Computed values

Within PBEsol on HSE06 geometries, a defect pair of a substitutional Nb impurity at the Hf site and a substitutional Zr impurity at the Hf site in monoclinic hafnium oxide (No. 14) (charge 0, spin 1/2, about C1 symmetry, nucleus: Nb with 7 O at 2.00 to 2.26 Å, part of the defect and with the most spin) (remark: transition-metal guests' couplings missed their lab check; the orbital term is left out, and may be large) is found to have an anisotropic hyperfine constant b of ⁹³Nb (A∥ = a + 2b) of 93.0 MHz.